Computed values

compound & system & method & remark & charge state stable throughout the band gap of amorphous In$_{2}$O$_{3}$ [e] \\
\hline
O vacancy in the vicinity of the a-In$_{2}$O$_{3}$/a-HfO$_{2}$ interface & d = 5.4 Å from interface 1 into a-HfO$_{2}$, local coordination 2 × Hf & HSE & one site in one model; shallow levels aren't counted; a nearby site is lower; a lower state of another sort isn't counted; a lower structure may be missing & 2 \\